Within r2SCAN+rVV10, Ni₂Sb₂Se₅ (#139) is found to have a theoretical density of 6.51 g/cm^3, a decomposition energy (negative if stable) of 275 meV/atom, a cohesion energy of 3.27 eV/atom and an electronic density of states at the Fermi level N(E_F) of 0.59 per eV per atom. Ti₈N (#225) was studied in r2SCAN meta-GGA, where its theoretical density equals 4.67 g/cm^3, its decomposition energy (negative if stable) equals 79 meV/atom, its cohesion energy equals 5.10 eV/atom and its electronic density of states at the Fermi level N(E_F) equals 0.88 per eV per atom.